Crystal; Space group; Method; Remark; Energy of mixing from Y2O3 and In2O3 in the C2/m structure [meV/atom]
YIn5O9; Cm; HSE; doubtful: it includes the strain energy of another functional's geometry; -1.008